Formula & Symmetry & Method & Remark & Result \\
\hline
GaNiV$_{4}$ & Cmmm, No. 65 & MACE-MPA-0 (machine-learned potential) & doubtful: the cell is unstable against strain in DFT & isotropic shear modulus μ (Hill approximation) 44.72 GPa; Young's modulus (Voigt–Reuss–Hill average) 121.9 GPa; VRH Poisson's ratio 0.363; polycrystalline P-wave velocity 5.493 km/s; S-wave velocity of the polycrystalline material 2.549 km/s; Debye temperature derived from elastic moduli 360.2 K \\
ordered Mg$_{0.25}$Cd$_{0.75}$Te & I$\bar{4}$2m, No. 121 & DFT-PBEsol & - & isotropic shear modulus μ (Hill approximation) 13.28 GPa; Young's modulus (Voigt–Reuss–Hill average) 35.87 GPa; elastic constant C$_{11}$ 50.85 GPa; elastic constant C$_{12}$ 34.73 GPa; elastic constant C$_{13}$ 34.73 GPa \\
SnZn$_{3}$Mg$_{3}$O$_{8}$ & C2/m, No. 12 & DFT-PBEsol & - & isotropic shear modulus μ (Hill approximation) 73.81 GPa; Young's modulus (Voigt–Reuss–Hill average) 188.6 GPa; VRH Poisson's ratio 0.278; polycrystalline P-wave velocity 6.650 km/s; S-wave velocity of the polycrystalline material 3.690 km/s \\
InAl3NSb3 & R3m & PET-OMat-S (machine-learned potential) & doubtful: the cell is unstable against strain in DFT & isotropic shear modulus μ (Hill approximation) 23.65 GPa; Young's modulus (Voigt–Reuss–Hill average) 62.09 GPa; elastic constant C$_{11}$ 98.23 GPa; elastic constant C$_{12}$ 47.39 GPa; elastic constant C$_{13}$ 32.19 GPa; elastic constant C$_{33}$ 82.73 GPa \\
PtBa$_{3}$O$_{4}$ & I4/mmm, No. 139 & PET-MAD-S 1.6 (machine-learned potential) & - & isotropic shear modulus μ (Hill approximation) 29.37 GPa; Young's modulus (Voigt–Reuss–Hill average) 79.59 GPa; elastic constant C$_{11}$ 209.1 GPa; elastic constant C$_{12}$ 121.5 GPa; elastic constant C$_{13}$ 28.41 GPa; elastic constant C$_{33}$ 120.7 GPa \\